Task: estimate the r2SCAN with hybrid band edges result for Ho₀.₇Tb₀.₃O₁.₅ in contact with GaN (remark: a learned potential made the glass; 4f levels left out).
Answer: valence-band offset ΔE_v (barrier for holes) 1.021 eV

Q: What does r2SCAN+rVV10 give for tetragonal Sn(100) grown on rhombohedral CaPdF₆(01-12)?
A: The d_min (film–substrate) is 1.98 Å and the interface dipole Δ is -2.97 eV.

Q: What does r2SCAN+rVV10 give for tetragonal InBi(001) grown on tetragonal Ga₂AsP(001) [zincblende (100)] (remark: this method failed a lab check: work of separation)?
A: The work of separation (WoS) is 0.39 J m⁻².

Q: What does r2SCAN+rVV10 with HSE06 band edges give for the orthorhombic HfSi(210)/rhombohedral CdCN₂(01-12) interface (remark: this method failed a lab check: a barrier's change between two metals on one substrate)?
A: The barrier height Φ_Bn is 1.74 eV and the barrier height Φ_Bp is 1.85 eV.

Q: What does r2SCAN+rVV10 give for the Pb(111)–monolayer PtS₂ interface?
A: The unrelaxed work of adhesion is 0.560 J m⁻², the interlayer spacing at the contact is 2.819 Å, the WF of the contact is 3.930 eV and the vacuum level shift on adding the 2D layer is 1.116 eV.

Task: estimate the r2SCAN+rVV10 result for trigonal NiTe₂(0001) grown on cubic Li₂Te(111) (remark: this method failed a lab check: work of separation).
Answer: work of separation (WoS) 0.34 J m⁻²

Q: What does r2SCAN with hybrid band edges give for amorphous Sc0.8Ta0.2O1.7 on GaN (remark: a learned potential made the glass; this method failed a lab check: barrier for electrons)?
A: The conduction-band offset ΔE_c (barrier for electrons) is 1.664 eV.

Task: estimate the r2SCAN+rVV10 with HSE06 band edges result for TiO₂(110) (P4₂/mnm) covered by tetragonal InGaSb₂(100) [zincblende (110)].
Answer: valence-band offset (InGaSb₂ minus TiO₂) 3.16 eV and conduction-band offset (InGaSb₂ minus TiO₂) -0.10 eV

Task: estimate the r2SCAN+rVV10 result for cubic ErSb(100) grown on tetragonal TiSb₂(101).
Answer: work of separation (WoS) 1.19 J m⁻², d_min (film–substrate) 2.83 Å and V_CPD -0.20 eV

Q: What does r²SCAN give for SiO₂(amorphous)/HfO₂(largely crystalline) with a layer of 75% Li–25% W mixed oxide (remark: a learned potential made the glass)?
A: The V_t shift is -0.741 V, the change in thickness on adding the layer is 1.747 Å and the energy per cation relative to the crystalline oxide is -0.553 eV.

Task: estimate the r2SCAN+rVV10 with HSE06 band edges result for a vertical PdS₂/ZrSe₂ heterostructure of monolayers (remark: this method failed a lab check: barrier for holes).
Answer: valence-band offset (ZrSe₂ minus PdS₂) 0.256 eV

Q: What does r2SCAN+rVV10 give for CdPSe₃ in bilayer form?
A: The normal stiffness K_n is 43.0 GPa/nm, the k_s is 14.9 GPa/nm and the interlayer gap between outermost atomic planes is 3.224 Å.

Task: estimate the r2SCAN+rVV10 with HSE06 band edges result for I4/mmm WSi2(001) on Pa-3 MgSe2(100) (remark: this method failed a lab check: a barrier's change between two metals on one substrate).
Answer: barrier height Φ_Bn 1.24 eV and barrier height Φ_Bp 1.43 eV

Task: estimate the HSE result for interstitial Na at the Ge/Si(001) interface (1.69×10¹⁴ per cm²).
Answer: E_rel of an interstitial in bulk Si vs. the main interface site 0.28 eV, energy of an interstitial at the interface relative to the main interface site 0.00 eV and E_rel of an interstitial in bulk Ge vs. the main interface site 0.07 eV

Q: What does r²SCAN give for the crystalline TaTi–ZrO₂ interface, with 7 interfacial O atoms per nm² (remark: a learned potential made the glass)?
A: The vacuum work function of the separated metal slab is 4.377 eV and the unrelaxed W_sep is 2.764 J m⁻².

Task: estimate the r2SCAN+rVV10 with dielectric-dependent hybrid r2SCAN band edges result for tetragonal MgSiAs₂(101) covered by tetragonal CdGeAs₂(101), fit 2 (remark: not checked against measurements).
Answer: valence-band offset (CdGeAs₂ minus MgSiAs₂) 0.68 eV and conduction-band offset (CdGeAs₂ minus MgSiAs₂) -0.84 eV

Task: estimate the r2SCAN with hybrid band edges result for La₀.₉Hf₀.₁O₁.₅₅ in contact with InAlAs₂ (remark: a learned potential made the glass; this method failed its lab check).
Answer: conduction-band offset ΔE_c (barrier for electrons) 1.807 eV and valence-band offset ΔE_v (barrier for holes) 1.991 eV

Q: What does r2SCAN+rVV10 with HSE06 band edges give for monolayer GaS on Os(10-10) (remark: the sheet didn't stay whole; this method failed a lab check: a barrier's change between two contacts, against spectra)?
A: The barrier height Φ_Bn is 1.006 eV and the barrier height Φ_Bp is 2.269 eV.

Q: What does r2SCAN+rVV10 give for P-3m1 HfS2(0001) on Pnma GeS(100)?
A: The work of separation (WoS) is 0.31 J m⁻², the d_min (film–substrate) is 3.24 Å and the interface dipole Δ is 0.41 eV.

Task: estimate the r2SCAN+rVV10 result for tetragonal Zr₃GeO₈(001) grown on monoclinic HfZrO₄(001) [ferroelectric hafnia (100)].
Answer: work of separation (WoS) 3.41 J m⁻², d_min (film–substrate) 2.14 Å and interface dipole Δ -0.14 eV

Q: What does r2SCAN+rVV10 with HSE06 band edges give for β-In₂S₃(001) covered by α-CdP₂(100)?
A: The valence-band offset (CdP₂ minus In₂S₃) is 1.24 eV and the conduction-band offset (CdP₂ minus In₂S₃) is 1.43 eV.

Q: What does r2SCAN+rVV10 give for cubic YSe(100) grown on hexagonal Ti₂GaC(0001)?
A: The work of separation (WoS) is 2.19 J m⁻², the d_min (film–substrate) is 2.61 Å and the V_CPD is -2.10 eV.

Q: What does r²SCAN give for BP(110) with a Pt overlayer?
A: The γ_int is -0.01 J m⁻².

Q: What does r2SCAN+rVV10 with HSE06 band edges give for the tetragonal TiAl(101)/orthorhombic Si₂N₂O(100) interface (remark: this method failed a lab check: a barrier's change between two metals on one substrate)?
A: The barrier height Φ_Bn is 3.55 eV and the barrier height Φ_Bp is 3.10 eV.